Calculated properties

* inverse spinel zinc orthostannate in P4₁22, La_Sn: r2SCAN distance from the La atom to its nearest neighbour, O (charge 0) 2.24 Å, displacement of the La atom from the lattice site (charge 0) 0.33 Å, distance from the La atom to its nearest neighbour, O (charge -1) 2.26 Å, displacement of the La atom from the lattice site (charge -1) 0.28 Å